Calculated properties

CdHfSiO$_5$ in C2/c was studied in r²SCAN, where its volume equals 12.7 Å³/atom.
Within r²SCAN, HfNi12Al3 in P4/mmm is found to have a mean Bader basin volume (Hf) of 11.7 Å³, a mean Bader basin volume (Ni) of 12.9 Å³ and a mean Bader basin volume (Al) of 5.1 Å³.
Y$_2$ScAuO in P4/mmm was studied in r²SCAN, where its interband ε2 (3 eV) equals 7.4 and its interband ε2 (5 eV) equals 6.2.
Within r²SCAN, La3Si4 in Cmcm is found to have a formation energy of -0.68 eV/atom.